Simulation summary

1. Dion–Jacobson layered perovskite CsBa<sub>2</sub>Ta<sub>3</sub>O<sub>10</sub>: HSE06 theoretical direct band gap 3.81 eV
2. CsCa<sub>2</sub>Cl<sub>5</sub> [Cmcm, no. 63]: r2SCAN+rVV10 ΔE<sub>f</sub> -2.6 eV/atom
3. Lu<sub>3</sub>AuAl<sub>5</sub> [P-62m, no. 189]: r2SCAN density 8.04 g/cc, cohesive energy (E<sub>coh</sub>) 4.44 eV/atom, DOS at the Fermi level 0.33 per eV per atom
4. U2CS [C2/m]: r2SCAN volume per atom 19 Å³ per atom